Simulation summary

SrTeF6 in C2/m, (100) slab, 13.4 Å film | DFT (LDA) | electron affinity: 3.2 eV
Sn4GeTe5 in I4, (100) slab, 14.7 Å film | HSE12 | electron affinity: 3.6 eV
VOF3, 2D slab | HISS | electron affinity: 5.5 eV
Hg2ZnSe3 in P3m1, (11-20) slab, 6.3 Å film | PBEsol+D3(BJ) | electron affinity: 4.4 eV
Cs2GeF2Cl4 in I4/mmm, (100) slab, 3.5 Å film | DFT-PBEsol | electron affinity: 3.0 eV
ScSeCl in Pmmn, 2D slab, 3 layers | HSE06+D3 | electron affinity: 4.2 eV
Sr2Zn3As2O2 in I4/mmm, (100) slab, 6.1 Å film | DFT-r2SCAN | electron affinity: 3.3 eV
MgZn5O6 in C2/m, (100) surface, 6.4 Å film | DFT (LDA) | electron affinity: 4.6 eV
InTe in I4/mcm, (101) slab, 8.1 Å film | MS2 | electron affinity: 4.0 eV
CuSO4, neutral O vacancy (2-fold site) in a sheet, 24-atom cell | DFT-HSE06 (remark: doubtful) | electron affinity: 6.0 eV
Al2WO6 in P-31m, (11-20) slab, 9.5 Å film | HLE17 | electron affinity: 6.7 eV
RbTlI2 in R-3m, (10-10) slab, 4.3 Å film | DFT-HSE06 | electron affinity: 3.2 eV
Cs3CoH6 in Fm-3m, (110) slab, 12.4 Å film | DFT-r2SCAN | electron affinity: 1.0 eV
Ga4BNP4 in Cm, (010) slab, 3.6 Å film | r2SCAN+D3(BJ)-ATM | electron affinity: 3.6 eV
Ba2CaS3 in Immm, (001) slab, 13.0 Å film | DFT-r2SCAN | electron affinity: 1.2 eV
Al2CO in I-42d, (110) slab, 4.7 Å film | GAM | electron affinity: 4.0 eV
ZrSnS3Se in Pmn21, sheet, 3 layers | DFT (LDA) (remark: doubtful) | electron affinity: 6.4 eV
InAl3P2As2 in Cm, (010) slab, 10.0 Å film | r2SCAN+D3(BJ) | electron affinity: 4.4 eV
Zn2TaN3 in Cmc21, (100) slab, 9.7 Å film | DFT-PBEsol | electron affinity: 3.6 eV
Cs2Ga2As2O, (110) slab, about 8 Å thick (on the ordered crystal's own axes), with K for the outermost Cs | DFT-PBEsol | electron affinity: 2.3 eV
Pb3S2I2 in C2/m, (001) slab, 16.2 Å film | DFT-HSE06 | electron affinity: 3.7 eV
Ca2BiF in P21/c, (001) slab, 10.3 Å film | DFT-PBEsol | electron affinity: 2.6 eV
BaH2TeO2F4 in Pmn21, (100) surface, 4.1 Å film | DFT-PBEsol | electron affinity: 2.0 eV
Ca4AgCuN2 in Amm2, (010) slab, 3.5 Å film | HISS | electron affinity: 2.0 eV